Computed values

We ran PW91 on triclinic Ga5AlZnAgHf4 (No. 2) (remark: doubtful: it includes the strain energy of another functional's geometry) and found that its E_mix (ref. Hf4AgZnAl6 and Hf4AgZnGa6, both C2/m) is -3.253 meV atom⁻¹.